First-principles data

With PBEsol (partly with r2SCAN force constants) + T-matrix and Boltzmann transport, we obtain for the point defect Co_Ga in monoclinic gallium oxide (octahedral Ga site, neutral charge state, directionally averaged) (remark: the same calculation in r2SCAN missed its lab check) a threshold defect concentration (lowering the lattice thermal conductivity at 300 K by 10%) of 2.7e+20 cm⁻³.